Computed values

amorphous InGaZnO_x (In/Ga/Zn molar ratio 3/1/1), O atom (bonded to 3 In and 1 Ga; 1.86 Å from the defect) at an O vacancy (charge +2; the missing O was bonded to 2 In and 1 Ga; nearest metals Ga at 1.9 Å, In at 2.2 Å, In at 2.2 Å, In at 3.4 Å and In at 3.8 Å); r²SCAN (remark: such values missed their lab check; a learned potential made the glass; includes a lasting rearrangement of the glass); quadrupole coupling C_Q of ¹⁷O 3.18 MHz; field-gradient asymmetry η 0.20
amorphous InGaZnO_x (In/Ga/Zn molar ratio 1/2/1), O atom (bonded to 2 In and 2 Ga; 2.95 Å from the defect) at interstitial H (charge -1; as H on metal; nearest metals Zn at 1.7 Å, Ga at 1.9 Å, Ga at 2.5 Å, Ga at 2.8 Å and Zn at 3.1 Å); r²SCAN (remark: such values missed their lab check; a learned potential made the glass; usually not the lowest form at this charge; includes a lasting rearrangement of the glass); quadrupole coupling C_Q of ¹⁷O 3.06 MHz; field-gradient asymmetry η 0.27
amorphous InGaZnO4 (cooled at 270 K/ps), O atom (bonded to 1 In, 1 Ga and 2 Zn; 2.98 Å from the defect) at an O vacancy holding two H (charge +2; as one H on metal and a hydroxyl; the missing O was bonded to 2 Ga and 1 Zn; nearest metals Ga at 1.8 Å, Zn at 1.9 Å, Ga at 2.4 Å, In at 2.8 Å and Zn at 3.6 Å); r²SCAN (remark: such values missed their lab check; a learned potential made the glass; includes a lasting rearrangement of the glass); quadrupole coupling C_Q of ¹⁷O -3.45 MHz; field-gradient asymmetry η 0.34
amorphous InGaZnO_x (In/Ga/Zn molar ratio 3/1/2), O atom (bonded to 3 In and 1 Ga; 3.32 Å from the defect) at interstitial H (charge +1; as a hydroxyl; nearest metals In at 2.6 Å, In at 2.6 Å, In at 2.7 Å, Ga at 2.8 Å and Ga at 2.9 Å); r²SCAN (remark: such values missed their lab check; a learned potential made the glass); quadrupole coupling C_Q of ¹⁷O 2.57 MHz; field-gradient asymmetry η 0.65
a-In-Ga-O (cation ratio In:Ga = 3:1), O atom (bonded to 4 In at 2.03 to 2.19 Å), undefected host, quenched structure no. 2; r²SCAN (remark: such values missed their lab check; a learned potential made the glass); quadrupole coupling C_Q of ¹⁷O 1.94 MHz; field-gradient asymmetry η 0.77
a-Ga-Zn-O (cation ratio Ga:Zn = 1:1), O atom (bonded to 2 Ga and 2 Zn at 1.86 to 2.22 Å), undefected host, quenched structure no. 2; r²SCAN (remark: such values missed their lab check; a learned potential made the glass); quadrupole coupling C_Q of ¹⁷O -3.39 MHz; field-gradient asymmetry η 0.82
a-In-Ga-O (cation ratio In:Ga = 2:1), O atom (bonded to 2 In and 1 Ga; 2.90 Å from the defect) at an O vacancy holding one H (charge +1; as H on metal; the missing O was bonded to 2 In and 1 Ga; nearest metals In at 1.9 Å, In at 2.1 Å, Ga at 2.6 Å, Ga at 3.1 Å and Ga at 3.3 Å); r²SCAN (remark: such values missed their lab check; a learned potential made the glass); quadrupole coupling C_Q of ¹⁷O 5.23 MHz; field-gradient asymmetry η 0.20
amorphous In-Ga oxide (In:Ga = 1:2), O atom (bonded to 1 In and 2 Ga; 3.91 Å from the defect) at interstitial H (charge -1; as H on metal; nearest metals Ga at 1.5 Å, Ga at 2.2 Å, Ga at 2.8 Å, Ga at 3.1 Å and Ga at 3.7 Å); LAK on r2SCAN geometries (remark: such values missed their lab check; a learned potential made the glass; usually not the lowest form at this charge; includes a lasting rearrangement of the glass); quadrupole coupling C_Q of ¹⁷O 4.36 MHz
amorphous In-Ga-Zn oxide (In:Ga:Zn = 10:1:1), O atom (neighbours Ga at 1.86 Å (which has 4 O), In at 2.05 Å (5 O), In at 2.28 Å (6 O), In at 2.57 Å (6 O); 2.08 Å from the defect) at an O vacancy (charge +2; the missing O was bonded to 2 In and 1 Ga; nearest metals In at 2.0 Å, In at 2.2 Å, Ga at 2.3 Å, In at 3.6 Å and Zn at 3.8 Å); r²SCAN (remark: such values missed their lab check; a learned potential made the glass; includes a lasting rearrangement of the glass); quadrupole coupling C_Q of ¹⁷O 4.50 MHz; field-gradient asymmetry η 0.42
amorphous In-Ga-Zn oxide (In:Ga:Zn = 4:2:3), O atom (bonded to 1 In, 1 Ga and 1 Zn; 3.67 Å from the defect) at interstitial H (charge -1; as H on metal; nearest metals In at 1.8 Å, Zn at 1.8 Å, Ga at 2.8 Å, In at 2.9 Å and Zn at 3.0 Å); HSE06 on r2SCAN geometries (remark: such values missed their lab check; a learned potential made the glass; usually not the lowest form at this charge); quadrupole coupling C_Q of ¹⁷O 4.40 MHz
amorphous In-Ga-Zn oxide (In:Ga:Zn = 5:1:6), O atom (bonded to 2 In and 1 Zn; to 2 In and 2 Zn without the defect; 3.51 Å from the defect) at interstitial H (charge -1; as a hydroxyl; nearest metals In at 2.6 Å, In at 2.7 Å, In at 2.7 Å, Zn at 2.8 Å and Ga at 2.9 Å); HSE06 on r2SCAN geometries (remark: such values missed their lab check; a learned potential made the glass; metals trap two of the electrons, and in HSE06 such forms are almost never as stable as charge +1; includes a lasting rearrangement of the glass); quadrupole coupling C_Q of ¹⁷O 4.24 MHz
a-In-Zn-O (cation ratio In:Zn = 5:1), O atom (bonded to 5 In at 2.18 to 2.58 Å), undefected host, quenched structure no. 1; HSE06 on r2SCAN geometries (remark: such values missed their lab check; a learned potential made the glass); quadrupole coupling C_Q of ¹⁷O -1.85 MHz
amorphous In-Ga oxide (In:Ga = 1:1), O atom (bonded to 2 In and 1 Ga at 1.90 to 2.06 Å), defect-free, quenched sample 2; HSE06 on r2SCAN geometries (remark: such values missed their lab check; a learned potential made the glass); quadrupole coupling C_Q of ¹⁷O 6.06 MHz
amorphous In-Ga-Zn oxide (In:Ga:Zn = 1:1:4), O atom (bonded to 1 In, 2 Ga and 1 Zn; 3.71 Å from the defect) at interstitial H (charge +1; as a hydroxyl; nearest metals Zn at 2.3 Å, Ga at 2.5 Å, Zn at 2.5 Å, In at 2.6 Å and Zn at 2.9 Å); r²SCAN (remark: such values missed their lab check; a learned potential made the glass; includes a lasting rearrangement of the glass); quadrupole coupling C_Q of ¹⁷O 1.45 MHz; field-gradient asymmetry η 0.58
amorphous In-Ga-Zn oxide (In:Ga:Zn = 5:1:3), O atom (bonded to 3 In at 2.03 to 2.11 Å), defect-free, quenched sample 4; r²SCAN (remark: such values missed their lab check; a learned potential made the glass); quadrupole coupling C_Q of ¹⁷O 5.86 MHz; field-gradient asymmetry η 0.68
amorphous In2O3 (a-In2O3), O atom (bonded to 4 In; 3.02 Å from the defect) at an O vacancy holding one H (charge +1; as H on metal; the missing O was bonded to 3 In; nearest metals In at 2.1 Å, In at 2.3 Å, In at 3.1 Å, In at 3.7 Å and In at 3.9 Å); LAK on r2SCAN geometries (remark: such values missed their lab check; a learned potential made the glass; includes a lasting rearrangement of the glass); quadrupole coupling C_Q of ¹⁷O 1.62 MHz